Compound	Space group	System	Method	Remark	Surface energy [J/m²]
Nd2Se4Sr(100) slab	No. 122	another cut	r²SCAN+rVV10	may be polar	1.03